Computed values

ordered Hf0.875Ti0.125O2 [No. 1], oxygen interstitial, in the growth that favours it most
functional: r2SCAN with HSE06 band edges
remark: further charges may be stable
defect formation energy of the +1 charge state for EF at the valence band edge: 1.40 eV

CuOSeY [No. 129], vanadium incorporated on the copper sublattice, in the growth that favours it most
functional: r2SCAN with HSE06 band edges
defect formation energy of the +4 charge state for EF at the valence band edge: 1.46 eV
defect formation energy of the +2 charge state for EF at the valence band edge: 1.18 eV

KO2Sc [No. 166], scandium interstitial, in the growth that favours it most
functional: r2SCAN with HSE06 band edges
remark: further charges may be stable
defect formation energy of the +3 charge state for EF at the valence band edge: -4.72 eV
defect formation energy of the +2 charge state for EF at the valence band edge: -0.48 eV
defect formation energy of the +1 charge state for EF at the valence band edge: 3.17 eV

ordered Hf0.875Zr0.125O2 [No. 1], niobium incorporated on the zirconium sublattice, in the growth that favours it most
functional: r2SCAN with HSE06 band edges
defect formation energy of the +1 charge state for EF at the valence band edge: -3.40 eV
defect formation energy of the 0 charge state for EF at the valence band edge: 0.55 eV
defect formation energy of the -1 charge state for EF at the valence band edge: 4.92 eV

HMgN [No. 175], manganese incorporated on the magnesium sublattice, site 6j at 0.07 0.43 0, in equilibrium with the phases into which the crystal would decompose
functional: r2SCAN with HSE06 band edges
defect formation energy of the +3 charge state for EF at the valence band edge: -0.63 eV
defect formation energy of the +2 charge state for EF at the valence band edge: -0.99 eV
defect formation energy of the +1 charge state for EF at the valence band edge: -0.42 eV
defect formation energy of the 0 charge state for EF at the valence band edge: 1.10 eV

sillimanite (Al2O5Si), titanium incorporated on the aluminum sublattice, site 4c at 0.15 0.25 0.36, in the growth that favours it most
functional: r2SCAN with HSE06 band edges
defect formation energy of the 0 charge state for EF at the valence band edge: 1.16 eV

HfO7Si2Sn [No. 5], hafnium-on-silicon antisite defect, in the growth that favours it most
functional: r2SCAN with HSE06 band edges
remark: further charges may be stable
defect formation energy of the 0 charge state for EF at the valence band edge: 1.54 eV
defect formation energy of the -1 charge state for EF at the valence band edge: 4.62 eV
defect formation energy of the -2 charge state for EF at the valence band edge: 7.59 eV

Ba3Lu4O9 [No. 146], lanthanum incorporated on the barium sublattice, site 3a at 0 0 0, in the growth that favours it most
functional: r2SCAN with HSE06 band edges
remark: further charges may be stable
defect formation energy of the +1 charge state for EF at the valence band edge: -3.66 eV
defect formation energy of the -1 charge state for EF at the valence band edge: 5.95 eV